compound	space group	functional	volume [Å³/atom]
LaTcN2	P4/mmm	DFT (PBE)	14.1